IrLaSb (space group P6̄2m, no. 189), (101̄0) slab, 19.4 Å thick; HSE; work function: 2.68 eV